1. baddeleyite-type HfO₂, point defect Nᵢ, net spin 0 μB at charge +1 and 1 μB at charge 0, in a metastable form at charge +1: HISS (remark: a lower electronic state was found; one vibration describes it poorly; the host also self-traps holes; such barriers missed their lab check, and real ones can be far lower) classical hole capture barrier at charge 0 from the configuration coordinate diagram 0.12 eV
2. wurtzite GaN [P6₃mc], point defect Ga_{N}, net spin 1 μB at charge -1 and 0 μB at charge -2: DFT-HSE06 (remark: the carrier changes its orbital on the way; such barriers missed their lab check, and real ones can be far lower) classical electron capture barrier at charge -1 from the configuration coordinate diagram 0.11 eV, electron capture barrier from Marcus theory (initial charge state -1) 0.10 eV
3. beta-Si3N4 [P63/m], interstitial Rh, net spin 1 μB at charge +2 and 2 μB at charge +1: DD-r2SCAN (remark: a lower electronic state was found; such barriers missed their lab check, and real ones can be far lower) classical hole capture barrier at charge +1 from the configuration coordinate diagram 0.00 eV, Eb (Marcus), hole capture, q = +1 0.00 eV
4. β-Ga₂O₃ [C2/m], point defect Gaᵢ, net spin 0 μB at charge +3 and 1 μB at charge +2: DD-r2SCAN (remark: one charge is never the lowest (negative U); from an extrapolated curve; such barriers missed their lab check, and real ones can be far lower) classical electron capture barrier at charge +3 from the configuration coordinate diagram 0.02 eV, electron capture barrier from Marcus theory (initial charge state +3) 0.03 eV
5. HfZrO4 [Pc], W on Hf's site, net spin 1 μB at charge +1 and 2 μB at charge 0: DFT-HSE06 (remark: such barriers missed their lab check, and real ones can be far lower) classical electron capture barrier at charge +1 from the configuration coordinate diagram 0.43 eV, electron capture barrier from Marcus theory (initial charge state +1) 0.40 eV
6. diamond cubic Si [Fd3̄m], point defect Reᵢ, net spin 1 μB at charge 0 and 2 μB at charge -1: DFT-HSE06 (remark: the spin is unsure; such barriers missed their lab check, and real ones can be far lower) classical electron capture barrier at charge 0 from the configuration coordinate diagram 0.01 eV, electron capture barrier from Marcus theory (initial charge state 0) 0.01 eV
7. alpha-quartz SiO2 [P3221], interstitial H next to interstitial O, net spin 0 μB at charge +1 and 1 μB at charge 0, in a metastable form at charge 0: HISS (remark: a lower electronic state was found; one vibration describes it poorly; such barriers missed their lab check, and real ones can be far lower) classical electron capture barrier at charge +1 from the configuration coordinate diagram 0.01 eV, electron capture barrier from Marcus theory (initial charge state +1) 0.08 eV, classical hole capture barrier at charge 0 from the configuration coordinate diagram 0.30 eV, Eb (Marcus), hole capture, q = 0 0.19 eV
8. wurtzite AlN [P63mc], Be on Al's site next to a vacancy of Al, net spin 0 μB at charge -2 and 1 μB at charge -3: DFT-HSE06 (remark: the spin is unsure; may be a broken-symmetry spin state; the pair isn't bound at some charges; from an extrapolated curve; such barriers missed their lab check, and real ones can be far lower) classical hole capture barrier at charge -3 from the configuration coordinate diagram 2.41 eV
9. InGaZnO4 [P2/m], Mg on Zn's site next to a vacancy of O, with its cations ordered, on the O site with 3 In + 1 Zn neighbours at a mean 2.12 Å, net spin 0 μB at charge +2 and 1 μB at charge +1: HISS (remark: one charge is never the lowest (negative U); the pair isn't bound at some charges; such barriers missed their lab check, and real ones can be far lower) classical hole capture barrier at charge +1 from the configuration coordinate diagram 1.12 eV
10. 4H-SiC [P63mc], Se on C's site, on the hexagonal site of C, net spin 0 μB at charge +2 and 1 μB at charge +1: DD-r2SCAN (remark: such barriers missed their lab check, and real ones can be far lower) classical hole capture barrier at charge +1 from the configuration coordinate diagram 1.50 eV
11. bixbyite In₂O₃ [Ia3̄], point defect Al_{In}, on the In site with 6 O neighbours at a mean 2.18 Å, net spin 1 μB at charge +1 and 0 μB at charge 0, in a metastable form at charge +1: DFT-HSE06 (remark: such barriers missed their lab check, and real ones can be far lower) classical electron capture barrier at charge +1 from the configuration coordinate diagram 0.20 eV
12. α-Al₂O₃ [R3̄c], point defect Se_{O}, net spin 1 μB at charge +3 and 0 μB at charge +2, in a metastable form at charge +3: DFT-HSE06 (remark: one charge is never the lowest (negative U); such barriers missed their lab check, and real ones can be far lower) classical hole capture barrier at charge +2 from the configuration coordinate diagram 0.00 eV, Eb (Marcus), hole capture, q = +2 0.01 eV
13. zinc-blende Si₀.₅Ge₀.₅, point defect Mn_{Si}, an ordered alloy, net spin 3 μB at charge 0 and 4 μB at charge -1: HISS (remark: may be a broken-symmetry spin state; the carrier changes its orbital on the way; from an extrapolated curve; such barriers missed their lab check, and real ones can be far lower) classical electron capture barrier at charge 0 from the configuration coordinate diagram 2.02 eV, classical hole capture barrier at charge -1 from the configuration coordinate diagram 0.69 eV
14. BN [F-43m], O on N's site, net spin 1 μB at charge 0 and 0 μB at charge -1: DFT-HSE06 (remark: one charge is never the lowest (negative U); such barriers missed their lab check, and real ones can be far lower) classical electron capture barrier at charge 0 from the configuration coordinate diagram 0.33 eV
15. m-ZrO₂, point defect Ru_{Zr}, net spin 2 μB at charge +2 and 3 μB at charge +1: DFT-HSE06 (remark: the spin is unsure; a lower electronic state was found; the host also self-traps holes; such barriers missed their lab check, and real ones can be far lower) classical hole capture barrier at charge +1 from the configuration coordinate diagram 0.13 eV
16. CuAu-I ordered In₀.₅Ga₀.₅As [P4̄m2], point defect Ir_{Ga}, net spin 0 μB at charge +2 and 1 μB at charge +1: DFT-r2SCAN (remark: one charge would lose its carrier to a band; from an extrapolated curve; such barriers missed their lab check, and real ones can be far lower) classical electron capture barrier at charge +2 from the configuration coordinate diagram 0.09 eV